Calculated properties

Task: estimate the r²SCAN+rVV10 result for WF6 adsorbed on monolayer MoSe2 (freestanding) (not dissociated, surface concentration 0.66E14 cm-2).
Answer: shortest adsorbate-surface W(ads)···Se(surf) contact (non-bonded) 4.39 Å and maximum change in W–F bond length upon adsorption 0.003 Å

Task: estimate the DFT (r2SCAN) result for one impact of a neutral 25 eV Xe atom on clean Si(100)-p(2×2) asymmetric-dimer surface after addition of 13.5 F/nm² (normal incidence aimed 0.72 Å from F and 1.81 Å from Si, these being 1.0 Å above and 0.2 Å below the top respectively, slab at 0 K) (remark: not checked against measurements; a longer run might end differently; one trajectory, not a mean).
Answer: lasting change in total energy on going from the undisturbed target and free incident particle to the relaxed target plus any departed particles at rest 4.13 eV

Task: estimate the r²SCAN (VASP) result for Ca on Au's site at the coherent twin boundary on (111) in Au (Fm-3m).
Answer: calcium Bader net charge at the nearest site to the fault plane 1.4 e, minimum Ca–Au separation for the site nearest the fault plane 2.960 Å, off-center displacement of Ca at the site closest to the fault plane 0.00 Å, Bader charge on Ca in the bulk-like region far from the fault 1.4 e, shortest nearest-neighbour distance d(Ca–Au) at a site remote from the fault 2.952 Å and off-site shift Δr(Ca) at a site remote from the fault 0.00 Å

Task: estimate the ωB97X-D3(BJ) result for gaseous BCl2(iPr-amd)⁻ (doublet, anion of: dichloro(N,N'-diisopropylacetamidinato)borane).
Answer: highest Hirshfeld-partitioned spin population at a single Cl center 0.02 and Hirshfeld spin population on the N,N'-diisopropylacetamidinato ligand 0.95

Task: estimate the TASK on r²SCAN geometries result for molybdenum-doped cubic SrTiO3 (space group Pm-3m), 12.5% Ti-site substitution, 2.1×10²¹ cm⁻³ (neutral dopants on a regular lattice, r2SCAN cell of the dopant-free crystal, SOC off) (remark: not checked against measurements; its carriers are neither clearly free nor bound).
Answer: E_V(doped) − E_V(undoped) with the host cores aligned -0.117 eV, remaining spectral weight at the top of the valence band 100 %, VBM weight on Mo 0.0 % and minority-minus-majority spin splitting of the valence band maximum (VBM) -0.008 eV

Q: What does optB88-vdW//rev-vdW-DF2 give for the reaction OC(O)CHC(O)O* → OC(O)CC(O)O* + H* on Pt(111) (remark: the same calculation in rev-vdW-DF2 missed its lab check)?
A: The barrier height from the adsorbed reactant to the transition state is 0.86 eV.

Q: What does r²SCAN on HSE06 geometries give for a Nb atom occupying a Ga lattice site in wurtzite GaN (charge 0, spin 1, about C3v symmetry, nucleus: Nb with 4 N at 2.06 to 2.16 Å, part of the defect and with the most spin)?
A: The ∫(ρ↑ − ρ↓) dV over the atom's Voronoi cell is 1.469 electrons.

Q: What does HSE06 ΔSCF on r²SCAN geometries give for a Re atom occupying an Al lattice site in sapphire (Al2O3) (charge -2, atom: O with 3 Al at 1.77 to 1.90 Å and 1 Re at 2.16 Å, 2.2 Å from the defect) (remark: such values missed their lab check)?
A: The O 1s XPS chemical shift relative to the defect-free host is -1.57 eV.

Q: What does PBE0-D4//rev-vdW-DF2 give for solid Os(tfac)2(CO)2 (molecular crystal, P-1, Z = 2 per primitive cell, hypothetical packing taken from the Ru analogue, ordered model of a disordered structure) (remark: the same calculation in rev-vdW-DF2 missed its lab check on differences between like compounds)?
A: The molar enthalpy of sublimation at T = 298 K is 94.6 kJ mol⁻¹.

Q: What does hybrid DFT (HSE06) give for a Ta atom occupying an Al lattice site in Al4Sb3As (P-43m) (ordered alloy, chemical potentials referenced to the elemental phases) (remark: a hybrid suits this metal reservoir poorly; not checked against measurements)?
A: The formation energy for E_F in the middle of the band gap is 2.82 eV, the lowest-formation-energy charge state at midgap is 0.00 e, the formation energy E_f of the defect with charge +1 for a Fermi level at the top of the valence band is 2.36 eV and the formation energy E_f of the defect with charge 0 for a Fermi level at the top of the valence band is 2.82 eV.

Q: What does hybrid DFT (HSE06) give for an Al atom occupying a Si lattice site complexed with an O vacancy defect in low quartz (SiO2) (total magnetic moment 0 μB for q = +1 and 1 μB for q = 0, metastable configuration at q = +1) (remark: it has rearranged away from the named sites; one charge is never the lowest (negative U); one vibration describes it poorly; such values missed their lab check)?
A: The Huang–Rhys factor S for relaxation in charge state +1 from the geometry of charge state 0 is 93, the ħω_eff, charge state q = +1, along the +1/0 configuration coordinate is 30 meV, the Huang–Rhys factor S for relaxation in charge state 0 from the geometry of charge state +1 is 100 and the ħω_eff, charge state q = 0, along the +1/0 configuration coordinate is 26 meV.

Task: estimate the DFT (r2SCAN) result for O on C's site next to a vacancy of C in C (Fd-3m) (net spin 2 μB at charge 0 and 3 μB at charge -1) (remark: a lower electronic state was found; the spin is unsure; such energies were too low in their lab check).
Answer: vertical emission energy for radiative capture of an electron by the defect in charge state 0 0.81 eV, vertical absorption energy for exciting an electron from the defect at charge -1 to the conduction band 2.43 eV, vertical transition energy for radiative hole capture, initial charge state -1 1.92 eV and vertical photoionization energy for hole emission from charge state 0 3.55 eV

Task: estimate the PBE0-D3(BJ)/SMD//B3LYP-D4 result for the wet-etch step in which aqueous OH⁻ breaks the In-P bond of the InP cluster model In(OH)2(H2O)-PH2 (hydrolysis, alternative to the lowest path located, +6 explicit H2O, 1 M etchant) (remark: this method missed its lab check; the metal has fewer neighbors than in many solids, so may react far more easily than its film; the metal may hold too few waters; ωB97M-V's barriers on metals are below measured ones).
Answer: largest free energy barrier at 25 °C measured from the reactants or any preceding minimum 108.3 kJ mol⁻¹

Task: estimate the HSE06 ΔSCF result for a Ga atom (bonded to 4 N at 1.92 to 1.95 Å; 1.9 Å from the defect's centre; 1.7 Å into the GaN from the interface at the N face (000-1) of GaN) at an N dangling bond (backed by three Ga) (charge 0; spin moment 1 μB; 1.2 Å into the GaN from the interface at the N face (000-1) of GaN) in a stack of Al2SiO5 on GaN(0001) (remark: atoms' shifts narrowly missed their lab check; one small model of the interface; the mean of any spin-split line).
Answer: ΔBE (Ga 2p, same atom, with defect minus without) -0.06 eV

Q: What does r²SCAN+rVV10//rev-vdW-DF2 give for SiH2Cl adsorbed on a silicon-terminated NiSi2(111) slab precovered with 9.5 chlorine atoms per nm² (periodic surface cell of 1.15 square nanometres) (remark: the same calculation in rev-vdW-DF2 missed its lab check on clean surfaces; the surface itself rearranges; the layer rearranges into a higher form than its reference, and a lower one may exist)?
A: The ΔE_form with SiH4, HCl and H2 gases as the energy reference is -0.21 eV and the change in adsorbate binding energy from the clean surface (positive = weakened, negative = strengthened) is 1.43 eV.

Q: What does rev-vdW-DF2 give for SiH2CH3* on CH2CHCH2-precovered Ni-terminated δ-Ni2Si(100) (cell axes ordered b < a < c, 2.9 CH2CHCH2 per nm²) (periodic surface cell of 1.05 square nanometres) (remark: the layer rearranges into a higher form than its reference, and a lower one may exist)?
A: The closest Si(ads)–Ni(surf) contact is 2.25 Å, the closest H(ads)–Ni(surf) contact is 1.62 Å, the d(C–H) in the adsorbate is 1.10 Å, the d(C–Si) in the adsorbate is 1.89 Å and the max. Si-H bond length (adsorbate) is 1.69 Å.

Q: What does binary-encounter-Bethe (BEB) theory on G0W0 levels//ωB97X-D3(BJ) give for gaseous IrBr(CO)2 (name: bromodicarbonyliridium) (remark: not checked against measurements)?
A: The total electron ionization cross section at 70 eV is 16.0 Å², the total electron ionization cross section at 100 eV is 15.7 Å², the total electron ionization cross section at 200 eV is 12.7 Å², the total electron ionization cross section at 500 eV is 7.63 Å² and the total electron ionization cross section at 1000 eV is 4.67 Å².

Task: estimate the r²SCAN+rVV10 result for OH adsorbed on fluorinated bixbyite In2O3(111) with 10.1 F per nm² (not dissociated, surface concentration 0.56E14 cm-2) (remark: one of several forms of this termination; a bond of the surface opens).
Answer: deformation energy of the substrate 0.44 eV, adsorbate preparation energy 0.06 eV, interaction energy between the distorted adsorbate and distorted surface -1.72 eV, nonlocal dispersion contribution to the adsorption energy -0.14 eV, ΔZPVE upon adsorption 0.09 eV and top harmonic vibrational wavenumber of the adsorbate 2738 cm-1

Q: What does ωB97X-D3(BJ) give for the reactant complex of the gas-phase protolysis Si(CH3)3(N(CH3)2) + CH3C(O)OH → Si(CH3)3(OC(CH3)(O)) + HN(CH3)2 (singlet state)?
A: The distance between the H and N atoms that become bonded in the reaction is 1.69 Å and the Mayer bond order of the H–N bond formed in the reaction is 0.13.

Task: estimate the DFT-PBEsol result for diffusion of molybdenum along the Σ3 (112)[1-10] symmetrical tilt grain boundary in face-centered cubic rhodium (remark: the same calculation in r2SCAN missed its lab check).
Answer: E(substitutional Mo) − E(most stable Mo state there) 0.00 eV, energy of the Mo_Rh–v_Rh pair above the most favourable Mo configuration there 1.63 eV and ΔE_int for Mo (interstitial or interstitialcy, relative to the most stable Mo state there) 2.93 eV

Task: estimate the ωB97M-V//ωB97X-D3(BJ) result for the gas-phase dissociative electron attachment e⁻ + InCl2(iPr-amd) → InCl2⁻ + iPr-amd (iPr-amd: N,N'-diisopropylacetamidinato) (remark: not checked against measurements).
Answer: thermochemical threshold E_th(0 K) 0.38 eV

Q: What does DD-PBE0 give for the Cl_O defect in a-In-Zn-O (In/Zn = 1/1) (original local environment of the O site: 2 Zn at 1.96 and 2.22 Å, 2 In at 2.09 and 2.14 Å) (remark: a learned potential made the glass; not checked against measurements; one site in one model)?
A: The Fermi level, counted upwards from the conduction band minimum, at which the ion takes two electrons and parts into a neutral O vacancy and a distant ion (charge +1) is 0.44 eV.

Task: estimate the rev-vdW-DF2 result for the band of the antisymmetric C-H stretch of CH3 bonded to Al and Mo (one mode per cell) at the reacting site after the step AlHMe2 → AlMe2* + H* on clean Mo(110) surface (slab model with a cell area of 1.1 nm²) (remark: such values missed their lab check in r2SCAN+rVV10; the product may have lower forms).
Answer: wave number (harmonic) 3002 cm-1

Q: What does DD-PBE0 on HSE06 geometries give for a Ni atom occupying an Al lattice site in 2H-AlN (charge -2, spin 1/2, about Cs symmetry, nucleus: Al with 4 N at 1.83 to 1.91 Å, 3.1 Å from the atom with the most spin, mean of 2 alike) (remark: the isotropic part lacks core polarization)?
A: The isotropic component of the aluminum-27 hyperfine interaction is 3.76 MHz and the ²⁷Al anisotropic hyperfine constant b (A∥ = a + 2b) is 0.55 MHz.

Task: estimate the HISS + one-dimensional multiphonon theory with HSE06 coupling result for an As atom occupying a Si lattice site complexed with a Cl atom occupying a C lattice site in 4H-SiC (P63mc) (at h-C and h-Si lattice sites, total magnetization 0 μB for q = 0 and 1 μB for q = -1) (remark: depends on the cell's size; the carrier changes its orbital on the way; such values missed their lab check badly, and real capture can be far faster).
Answer: direct non-radiative multiphonon capture cross-section for electrons at 300 K, defect initially in charge state 0 2.1e-16 cm²

Q: What does r²SCAN+rVV10 give for Y-doped wurtzite ZnO with Y on 12.5% of cation sites and charge-compensating vacancies on 6.25% of cation sites (no applied stress, one SQS realization with cell contents Zn39Y6O48, uniformly poled (one domain)) (remark: this method missed its lab check)?
A: The piezoelectric charge coefficient (d33) is 14.5 pm/V, the piezoelectric charge coefficient (d31) is -6.3 pm/V, the piezoelectric charge coefficient (d15) is -14.2 pm/V and the thin-film piezoelectric coefficient d33,f along c, substrate-clamped is 8.39 pm/V.

Task: estimate the HSE06 on r²SCAN geometries result for a Zn atom (bonded to 4 O; 3.44 Å from the defect) (the lower in coupling of 2 such) at interstitial H (charge -1; as H on metal; nearest metals Ga at 1.6 Å, In at 2.1 Å, Zn at 2.9 Å, Zn at 3.4 Å and Zn at 3.4 Å) in a-In–Ga–Zn–O with cation ratio In:Ga:Zn = 1:2:1 (remark: such values missed their lab check; a learned potential made the glass; usually not the lowest form at this charge; includes a lasting rearrangement of the glass).
Answer: C_Q(⁶⁷Zn) -34.1 MHz

Task: estimate the DFT (r2SCAN) result for a Na atom occupying a Ni lattice site in Ni2Al3 (P-3m1) (element-rich limits at μ_i = μ_i(pure element) or where a vacancy formation energy reaches zero, other compounds neglected) (remark: not checked against measurements).
Answer: Na impurity formation energy in the Ni-rich limit, referenced to bulk Na 4.21 eV and Na impurity formation energy in the Al-rich limit, referenced to bulk Na 2.61 eV

Task: estimate the HSE06 on r²SCAN+rVV10 geometries result for wurtzite ZnO with Na on 25% of the cation sites and In on 25% of the cation sites (stress-free, one quasi-random Zn24Na12In12O48 cell, lowest unconstrained path found for polarization reversal in 48 formula units) (remark: not checked against measurements).
Answer: energy barrier for polarization reversal 21.1 meV per formula unit

Task: estimate the RPBE on rescaled r²SCAN geometries result for a free-standing 0.46 nm diameter [0001] nanowire of Re (P63/mmc) (5 atoms per repeat, 300 K, current along the wire) (remark: not checked against measurements; the relaxation wasn't fully converged; very sensitive to the Fermi level).
Answer: ballistic-limit conductance (chemical potential shift Δμ = -0.2 eV) 1.48 G₀, ballistic-limit conductance (chemical potential shift Δμ = -0.1 eV) 0.766 G₀, ballistic-limit conductance (chemical potential shift Δμ = +0.1 eV) 2.18 G₀ and ballistic-limit conductance (chemical potential shift Δμ = +0.2 eV) 3.21 G₀

Task: estimate the HSE06 ΔSCF on r²SCAN geometries result for the nearest metal to an H on metal at an O vacancy holding one H (charge -1; with two electrons trapped on metals) in In-Ga-O in the amorphous phase (In:Ga at. ratio 2:1) (remark: not checked against measurements; a learned potential made the glass; most sites may ionize in a larger cell; some sites include a lasting rearrangement of the glass; most sites are probably less stable than at charge +1).
Answer: 1σ spread of the In 3d core-level binding-energy shift over 8 sites where that atom is In 0.37 eV

Q: What does hybrid DFT (HSE06) give for a N atom occupying an O lattice site complexed with a Ti atom occupying a Mg lattice site in periclase (MgO) (q = -1, S = 1, approximate C2 symmetry)?
A: The total net spin on magnesium atoms is 0.08 electrons, the total net spin on nitrogen atoms is 0.03 electrons, the total net spin on oxygen atoms is 0.23 electrons and the total net spin on titanium atoms is 1.66 electrons.